First-principles data

Task: estimate the SevenNet-l3i5 (machine-learned potential) result for Cu2Ir3Pd (No. 99).
Answer: elastic constant C44 90.71 GPa, νH 0.345, longitudinal acoustic velocity (polycrystalline average) 4.152 km s⁻¹, vt (polycrystal) 2.022 km s⁻¹ and Debye temperature ΘD from the average sound velocity 280.6 K

Q: What does rVV10 give for C4H5IN2O (No. 2) (remark: doubtful)?
A: The electron band mass is 1.37 m0.

Q: What does DFT-r2SCAN give for IrO3 (R-3c) (+2% biaxial strain in the (11-20) plane, other dimensions held)?
A: The calculated band gap Eg is 0.00 eV.

Task: estimate the M05 result for K2NaLaF6 (I4/m) (+1.5% biaxial strain in the (001) plane).
Answer: calculated band gap Eg 9.04 eV

Task: estimate the DFT-r2SCAN result for CoCsH6Zn (No. 149).
Answer: hole conductivity effective mass (directional harmonic mean) 2.213 m0, Voigt–Reuss–Hill shear modulus 17.72 GPa, Hill Young's modulus EH 46.15 GPa, elastic constant C11 83.20 GPa and elastic constant C12 31.70 GPa

Task: estimate the DFT (LDA) result for CsMnO4Rb2 (No. 121) (remark: doubtful: it includes the strain energy of another functional's geometry).
Answer: ΔEf -1.88 eV atom⁻¹

Q: What does DFT-PBEsol give for PbSn3Te4 (No. 221)?
A: The V/N is 31.5 A^3/atom.

Q: What does EAM (force field) give for AlCo4Ti5 (No. 123) (-1% biaxial strain in the (110) plane) (remark: doubtful: it relaxed to a cell whose proportions differ from the given one's by over 8%)?
A: The E_strain is 1.584 meV atom⁻¹ and the average in-plane stress (tensile positive) is -1.755 GPa.

Q: What does HSE06+BSE give for BNH5Br (Cmc21)?
A: The median optical transition energy is 8.748 eV.

Q: What does MS-B86bl give for Hf3Ni3Ge2Si (P-62m) (+1.2% biaxial strain in the (10-10) plane)?
A: The calculated band gap Eg is 0.00 eV.

Q: What does HSE06+D3(BJ) give for CaRuAs (P4/nmm)?
A: The V/N is 18.6 A^3/atom.

Task: estimate the DFT-HSE06 result for Cl2Cs3ORb (No. 71).
Answer: V/N 39.7 A^3/atom